Computed values

Task: estimate the r2SCAN result for Fe5Ga3 (Cmmm).
Answer: largest local moment 2.78 μB, magnetization 1.50 T, absolute DOS spin polarization at EF 12 % and E(lowest non-FM order) − E(FM) 74 meV per magnetic atom

Task: estimate the r2SCAN result for H at an interstitial site (H_i) in cubic ThMg16Al12 intermetallic (I-43m).
Answer: binding energy Eb of one inserted H atom -0.27 eV, volume occupied by a single inserted H atom 3.1 Å³ and net spin moment change of the simulation cell after inserting one hydrogen atom 0.00 μB

Q: What does r2SCAN+rVV10 give for 1T-TiS2?
A: The rigidity modulus is 31 GPa and the elastic modulus (E) is 74 GPa.

Q: What does r2SCAN give for hexagonal Ta16GaC8As7 (P-6m2)?
A: The magnetic moment is 0.00 μ_B/atom.

Q: What does r2SCAN give for hexagonal barium tin nitride (Ba3SnN) (P63/mmc)?
A: The rigidity modulus is 6 GPa and the elastic modulus (E) is 17 GPa.

Q: What does r2SCAN give for the (110) surface plane of D03 Ta3W (Fm-3m)?
A: The vacuum work function is 4.83 eV.

Task: estimate the PBEsol result for the (101) surface plane of PtS-type PtO.
Answer: vacuum work function 5.66 eV

Q: What does r2SCAN give for the (10-14) surface plane of rhombohedral MoB2?
A: The surface formation energy is 2.40 J/m^2.